First-principles data

* tetragonal Y$_4$Zn$_4$AlPb (space group P4/m, No. 83), (100)-plane biaxial strain: -2.4%: r2SCAN mean atomic volume 21.7 Å³ per atom